DFT results

- MgCo2As2 (space group Fmmm): DFT (r2SCAN) net spin moment 0.27 μ_B/atom
- NbVO<sub>4</sub> (space group Cmm2, #35): DFT (PBEsol) net spin moment 0.30 μ_B/atom
- (100) InPd<sub>2</sub>Pu<sub>2</sub> surface (space group P4/mbm, #127), 7.4 Å slab: DFT (PBEsol) (remark: not the ground state) net spin moment 2.27 μ_B/atom
- (010) CoAuK<sub>2</sub>O<sub>4</sub> surface (space group Amm2, #38), 8.8 Å slab: DFT (PBEsol) net spin moment 0.25 μ_B/atom
- (110) NiSbO<sub>2</sub> surface (space group C222<sub>1</sub>, #20), 8.8 Å slab: hybrid DFT (HSE06) net spin moment 0.25 μ_B/atom
- FePd2Zn (space group P4/mmm): DFT (r2SCAN) net spin moment 0.88 μ_B/atom
- (110) Co<sub>2</sub>Fe<sub>3</sub> surface (space group P4/mmm, #123), 7.9 Å slab: DFT (r2SCAN) net spin moment 2.45 μ_B/atom
- (11-20) CrFrSe<sub>2</sub> surface (space group R3m, #160), 5.8 Å slab: revTPSS net spin moment 0.75 μ_B/atom
- Al<sub>3</sub>Co<sub>3</sub>Ta<sub>2</sub> (space group P-4m2, #115): DFT (PBEsol) net spin moment 0.16 μ_B/atom
- (001) FeY<sub>2</sub>C<sub>2</sub> surface (space group C2/m, #12), 16.9 Å slab: DFT (r2SCAN) net spin moment 0.20 μ_B/atom
- FePd2Ni6 (space group C2/m), (001) surface, 10.8 Å film: DFT (PBEsol) net spin moment 0.83 μ_B/atom
- CrMn2Co (space group P4/mmm), (110) surface, 6.0 Å film: DFT (PBEsol) (remark: doubtful) net spin moment 1.16 μ_B/atom
- Pd<sub>2</sub>PtCo<sub>3</sub>, (100) surface slab, around 11 Å in thickness, indices relative to the ordered structure's axes, outermost Pd exchanged for Ni: HISS net spin moment 1.40 μ_B/atom
- Cu<sub>2</sub>Ni<sub>2</sub>Co (space group P-3m1, #164): DFT (r2SCAN) net spin moment 0.63 μ_B/atom
- NiCo<sub>4</sub>Ru<sub>4</sub>Fe (space group P4/m, #83): PBEsol+SOC (remark: doubtful) net spin moment 0.84 μ_B/atom
- (100) Ni<sub>2</sub>Co<sub>7</sub>Ir surface (space group C2/m, #12), 6.2 Å slab: HISS net spin moment 1.65 μ_B/atom
- MnPd4Al5 (space group P4/mmm), (110) surface, 8.5 Å film: DFT (PBEsol) net spin moment 0.28 μ_B/atom
- Fe<sub>3</sub>TiTa<sub>2</sub>As<sub>3</sub> (space group Amm2, #38): MGGAC net spin moment 0.62 μ_B/atom
- (101) CoIrTi<sub>4</sub> surface (space group P4/mmm, #123), 11.5 Å slab: BLYP net spin moment 0.01 μ_B/atom
- (110) VRb<sub>2</sub>F<sub>2</sub>Cl<sub>4</sub> surface (space group C2/m, #12), 5.6 Å slab: DFT (r2SCAN) net spin moment 0.11 μ_B/atom
- Sn<sub>3</sub>Ru<sub>2</sub>Fe (space group Imma, #74): hybrid DFT (HSE06) net spin moment 0.56 μ_B/atom
- (100) Ni<sub>2</sub>MnW surface (space group I4/mmm, #139), 5.3 Å slab: DFT (PBEsol) net spin moment 0.68 μ_B/atom
- (101) Ni<sub>3</sub>Fe<sub>2</sub>Mn<sub>5</sub> surface (space group P4/mmm, #123), 11.2 Å slab: DFT (PBEsol) net spin moment 2.03 μ_B/atom
- EuH<sub>2</sub> (europium(II) hydride) (space group Pnma, #62), (001) surface plane, 6.9 Å slab: hybrid DFT (HSE06) net spin moment 2.33 μ_B/atom
- Zn<sub>2</sub>NiFe (space group P4/mmm, #123): DFT (PBEsol) net spin moment 0.55 μ_B/atom
- Y-Mn-Ga compound Y2MnGa3 (space group P63/mmc, no. 194), (10-10)-oriented surface, 14.3 Å thick film: optB88-vdW net spin moment 0.51 μ_B/atom
- (10-11) Pd<sub>2</sub>Cr<sub>2</sub>C surface (space group R-3m, #166), 7.2 Å slab: r²SCAN+rVV10 (remark: doubtful: the run may have ended in a false, metastable or unconverged electronic or spin state) net spin moment 0.92 μ_B/atom
- CrMgCs<sub>2</sub>H<sub>6</sub> (space group P-3m1, #164): SCAN+rVV10 net spin moment 0.20 μ_B/atom
- CuMgSiO<sub>4</sub> (space group Imma, #74): SOGGA net spin moment 0.14 μ_B/atom
- (100) Ni<sub>2</sub>Co<sub>2</sub>Ru surface (space group C2/m, #12), 7.2 Å slab: DFT (PBEsol) net spin moment 0.92 μ_B/atom
- Fe3InSnPb (space group Amm2): hybrid DFT (HSE06) net spin moment 1.40 μ_B/atom
- Fe2ZnAl (space group P4/mmm): hybrid DFT (HSE06) net spin moment 1.40 μ_B/atom